Calculated properties

Formula	Space group	System	Theory	Remark	Formation enthalpy [eV]
tetragonal Ag$_{2}$InGaTe$_{4}$	I$\bar{4}$2m	neutral Ag on the Ga site, supercell size: 32 atoms, reference: pure elements	r²SCAN+D3(BJ)	-	1.50
cubic Mn$_{2}$RhGa	F$\bar{4}$3m	neutral Ga on the Mn site (next to 4 Mn and 4 Rh), supercell size: 32 atoms, reference: pure elements	PET-OMat-S (machine-learned potential)	not the ground state	-0.23
TaRu3	C2/m	neutral Ru vacancy (site 3 of 3), 32-atom cell, Ta-rich	HSE06 hybrid DFT	doubtful: it includes the strain energy of another functional's geometry	2.73
rhombohedral Sc$_{2}$Se$_{3}$	R$\bar{3}$	neutral Sc interstitial, supercell size: 40 atoms, chemical potential limit: Sc-rich	DFT (PBEsol)	-	-2.14
rhombohedral Zr$_{4}$NbCN$_{4}$	R$\bar{3}$m	neutral Nb on the Zr site (next to 3 C and 3 N), supercell size: 30 atoms, reference: pure elements	optPBE-vdW	doubtful: it includes the strain energy of another functional's geometry	1.04
monoclinic SnGe$_{3}$Si	Cm	neutral Ge-site vacancy (next to 3 Si and 1 Sn), supercell size: 30 atoms, reference: pure elements	HSE06 hybrid DFT	doubtful: it includes the strain energy of another functional's geometry	2.02
trigonal Si$_{3}$CGe$_{2}$	P3m1	neutral Ge-site vacancy (site 1 of 2), supercell size: 24 atoms, reference: pure elements	rSCAN	doubtful: it includes the strain energy of another functional's geometry	2.47
tetragonal Sc$_{5}$Al$_{3}$	P4/mmm	neutral Sc on the Al site (site 1 of 2), supercell size: 32 atoms, chemical potential limit: Sc-rich	r²SCAN+rVV10	doubtful: it includes the strain energy of another functional's geometry	0.28
CrTiTaC3	Cm	neutral Ta vacancy (site 1 of 2), 24-atom cell, from the pure elements	DFT (PBEsol)	-	5.68
tetragonal BaAuIn$_{2}$Ge	I4mm	neutral Au-site vacancy, supercell size: 25 atoms, reference: pure elements	DFT (PBEsol)	-	1.47
CaSnO3	P21/c	neutral Ca vacancy, 40-atom cell, from the pure elements	DFT (PBEsol)	-	9.38
orthorhombic MnFe$_{6}$Ga$_{6}$	Immm	neutral Fe-site vacancy (site 2 of 2), supercell size: 26 atoms, reference: pure elements	HSE06 hybrid DFT	doubtful: it includes the strain energy of another functional's geometry	1.53